{"compound": "a-InGaZnO (In:Ga:Zn = 10:1:1)", "system": "O atom (bonded to 4 In; 3.57 Å from the defect) at an O vacancy (charge +2; the missing O was bonded to 4 In; nearest metals In at 2.2 Å, In at 2.4 Å, In at 2.7 Å, In at 2.8 Å and In at 3.5 Å)", "method": "HSE06 on r²SCAN geometries", "remark": "such values missed their lab check; a learned potential made the glass", "¹⁷O NMR quadrupolar coupling parameter C_Q [MHz]": -1.13}
{"compound": "a-InGaZnO (In:Ga:Zn = 4:1:1)", "system": "O atom (bonded to 3 In and 1 Ga at 1.87 to 2.45 Å), defect-free, quenched sample 7", "method": "r²SCAN", "remark": "such values missed their lab check; a learned potential made the glass", "¹⁷O NMR quadrupolar coupling parameter C_Q [MHz]": 3.22, "asymmetry η_Q of the quadrupole coupling tensor": 0.87}
{"compound": "amorphous In-Ga-Zn oxide (In:Ga:Zn = 3:2:1)", "system": "O atom (bonded to 2 In, 1 Ga and 1 Zn at 2.07 to 2.16 Å), defect-free, quenched sample 3", "method": "HSE06 on r²SCAN geometries", "remark": "such values missed their lab check; a learned potential made the glass", "¹⁷O NMR quadrupolar coupling parameter C_Q [MHz]": 2.71}
{"compound": "amorphous In-Ga-Zn oxide (In:Ga:Zn = 2:1:1)", "system": "O atom (bonded to 3 In and 1 Ga; 3.04 Å from the defect) at an O vacancy (charge +2; the missing O was bonded to 2 In and 1 Ga; nearest metals In at 2.0 Å, In at 2.3 Å, Ga at 2.5 Å, In at 3.1 Å and In at 3.4 Å)", "method": "HSE06 on r²SCAN geometries", "remark": "such values missed their lab check; a learned potential made the glass; includes a lasting rearrangement of the glass", "¹⁷O NMR quadrupolar coupling parameter C_Q [MHz]": 1.99}
{"compound": "a-InGaZnO (In:Ga:Zn = 3:1:2)", "system": "O atom (bonded to 1 In and 2 Ga; 4.00 Å from the defect) at an O vacancy (charge 0; the missing O was bonded to 3 In; nearest metals In at 1.9 Å, In at 1.9 Å, In at 2.3 Å, Zn at 3.5 Å and Zn at 3.5 Å)", "method": "LAK on r²SCAN geometries", "remark": "such values missed their lab check; a learned potential made the glass", "¹⁷O NMR quadrupolar coupling parameter C_Q [MHz]": 4.81}
{"compound": "gallium zinc oxide (amorphous, 1 Ga per 1 Zn)", "system": "O atom (bonded to 2 Ga and 1 Zn; 2.84 Å from the defect) at interstitial H (charge -1; as a hydroxyl; nearest metals Zn at 2.2 Å, Zn at 2.4 Å, Ga at 2.5 Å, Ga at 3.0 Å and Ga at 3.0 Å)", "method": "HSE06 on r²SCAN geometries", "remark": "such values missed their lab check; a learned potential made the glass; metals trap two of the electrons; includes a lasting rearrangement of the glass", "¹⁷O NMR quadrupolar coupling parameter C_Q [MHz]": 5.88}
{"compound": "a-InGaZnO (In:Ga:Zn = 5:1:3)", "system": "O atom (bonded to 2 In and 2 Zn; 2.49 Å from the defect) at interstitial H (charge +1; as a hydroxyl; nearest metals Zn at 2.6 Å, In at 2.6 Å, In at 2.7 Å, In at 2.7 Å and In at 2.8 Å)", "method": "r²SCAN", "remark": "such values missed their lab check; a learned potential made the glass", "¹⁷O NMR quadrupolar coupling parameter C_Q [MHz]": -1.38, "asymmetry η_Q of the quadrupole coupling tensor": 0.83}
{"compound": "amorphous In-Zn oxide (In:Zn = 1:5)", "system": "O atom (bonded to 4 Zn; 3.65 Å from the defect) at interstitial H (charge +1; as a hydroxyl; nearest metals Zn at 2.3 Å, Zn at 2.4 Å, Zn at 2.6 Å, Zn at 2.7 Å and Zn at 2.8 Å)", "method": "HSE06 on r²SCAN geometries", "remark": "such values missed their lab check; a learned potential made the glass; includes a lasting rearrangement of the glass; the sign means little, as η is near 1", "¹⁷O NMR quadrupolar coupling parameter C_Q [MHz]": -0.87}
{"compound": "amorphous Ga-Zn oxide (Ga:Zn = 2:1)", "system": "O atom (bonded to 3 Ga; 2.62 Å from the defect) at an O vacancy (charge +2; the missing O was bonded to 3 Ga; nearest metals Ga at 2.3 Å, Ga at 2.4 Å, Ga at 2.7 Å, Zn at 2.9 Å and Ga at 3.1 Å)", "method": "r²SCAN", "remark": "such values missed their lab check; a learned potential made the glass; includes a lasting rearrangement of the glass", "¹⁷O NMR quadrupolar coupling parameter C_Q [MHz]": 6.45, "asymmetry η_Q of the quadrupole coupling tensor": 0.14}
{"compound": "amorphous In-Ga oxide (In:Ga = 2:1)", "system": "O atom (bonded to 3 In and 1 Ga; to 2 In and 1 Ga without the defect; 2.51 Å from the defect) at interstitial H (charge -1; as H on metal; nearest metals In at 1.8 Å, In at 2.3 Å, Ga at 2.5 Å, In at 3.2 Å and Ga at 3.5 Å)", "method": "LAK on r²SCAN geometries", "remark": "such values missed their lab check; a learned potential made the glass; usually not the lowest form at this charge", "¹⁷O NMR quadrupolar coupling parameter C_Q [MHz]": 4.56}
{"compound": "a-InGaZnO (In:Ga:Zn = 1:1:4)", "system": "O atom (bonded to 4 Zn; 3.44 Å from the defect) at an O vacancy (charge +2; the missing O was bonded to 1 Ga and 3 Zn; nearest metals Ga at 1.8 Å, Zn at 2.0 Å, Zn at 2.3 Å, Zn at 2.5 Å and Ga at 2.9 Å)", "method": "r²SCAN", "remark": "such values missed their lab check; a learned potential made the glass", "¹⁷O NMR quadrupolar coupling parameter C_Q [MHz]": -2.27, "asymmetry η_Q of the quadrupole coupling tensor": 0.17}
{"compound": "indium gallium oxide (amorphous, 1 In per 5 Ga)", "system": "O atom (bonded to 1 In and 2 Ga; 2.98 Å from the defect) at an O vacancy holding two H (charge +2; as one H on metal and a hydroxyl; the missing O was bonded to 3 Ga; nearest metals Ga at 1.8 Å, Ga at 2.1 Å, Ga at 2.1 Å, Ga at 3.1 Å and Ga at 3.6 Å)", "method": "LAK on r²SCAN geometries", "remark": "such values missed their lab check; a learned potential made the glass", "¹⁷O NMR quadrupolar coupling parameter C_Q [MHz]": 6.13}
{"compound": "indium zinc oxide (amorphous, 1 In per 3 Zn)", "system": "O atom (bonded to 1 In and 3 Zn; 2.95 Å from the defect) at interstitial H (charge -1; as H on metal; nearest metals Zn at 1.6 Å, Zn at 1.7 Å, Zn at 2.7 Å, In at 2.9 Å and Zn at 3.2 Å)", "method": "r²SCAN", "remark": "such values missed their lab check; a learned potential made the glass; usually not the lowest form at this charge; includes a lasting rearrangement of the glass; the sign means little, as η is near 1", "¹⁷O NMR quadrupolar coupling parameter C_Q [MHz]": 1.64, "asymmetry η_Q of the quadrupole coupling tensor": 0.94}
{"compound": "a-InGaZnO (In:Ga:Zn = 2:1:2)", "system": "O atom (bonded to 3 In and 1 Zn at 1.95 to 2.23 Å), defect-free, quenched sample 7", "method": "HSE06 on r²SCAN geometries", "remark": "such values missed their lab check; a learned potential made the glass", "¹⁷O NMR quadrupolar coupling parameter C_Q [MHz]": -2.08}
{"compound": "a-InGaZnO (In:Ga:Zn = 2:3:1)", "system": "O atom (bonded to 1 In, 1 Ga and 1 Zn; 2.90 Å from the defect) at an O vacancy holding one H (charge -1; as H on metal; the missing O was bonded to 2 In, 1 Ga and 1 Zn; nearest metals In at 1.7 Å, Zn at 2.2 Å, Ga at 2.3 Å, In at 3.1 Å and Ga at 3.4 Å)", "method": "HSE06 on r²SCAN geometries", "remark": "such values missed their lab check; a learned potential made the glass; it may ionize in a larger cell; metals trap two of the electrons, and in HSE06 such forms are almost never as stable as charge +1", "¹⁷O NMR quadrupolar coupling parameter C_Q [MHz]": 5.07}
{"compound": "amorphous In-Ga-Zn oxide (In:Ga:Zn = 3:1:1)", "system": "O atom (bonded to 3 In; 3.66 Å from the defect) at an O vacancy holding one H (charge +1; as H on metal; the missing O was bonded to 3 In and 1 Zn; nearest metals In at 2.1 Å, In at 2.2 Å, Zn at 2.2 Å, In at 2.4 Å and Ga at 2.9 Å)", "method": "r²SCAN", "remark": "such values missed their lab check; a learned potential made the glass", "¹⁷O NMR quadrupolar coupling parameter C_Q [MHz]": 3.54, "asymmetry η_Q of the quadrupole coupling tensor": 0.60}